DFT results

C₆H₆Cl₆FeO₉Ru₂ (P1̄) / r2SCAN+rVV10 / net magnetic moment 0.13 μB per atom
MnFe₂ (P3̄m1) / HISS / net magnetic moment 3.05 μB per atom
Bi₂PtNiO₈ (P2/m) / DFT (PBEsol) / net magnetic moment 0.11 μB per atom
PdCo₃Mn (Imm2), -2.4% biaxial strain in the (010) plane / r2SCAN meta-GGA / net magnetic moment 1.79 μB per atom
Cu₃NbTi₄ (P4/mmm) / DFT (PBEsol) / net magnetic moment 0.25 μB per atom
VNbI₆ (P3̄1m), +1.5% uniaxial strain along [11-20] / mBEEF / net magnetic moment 0.25 μB per atom
Mn₃Co (P4/nmm) / HISS / net magnetic moment 3.17 μB per atom
Ni₂PdFe₂Mn (Pmmm), at 3 GPa / DFT (PBEsol) / net magnetic moment 0.00 μB per atom
Co₅Ca (P6/mmm) / DFT (PBEsol) / net magnetic moment 1.29 μB per atom
HgRuBa₂O₆ (Fm3̄m) / BEEF-vdW / net magnetic moment 0.20 μB per atom
Al₃Co₃Si (R3̄m) / HISS / net magnetic moment 0.23 μB per atom
Ni₂GdP₂ (I4/mmm) / EV93 / net magnetic moment 1.38 μB per atom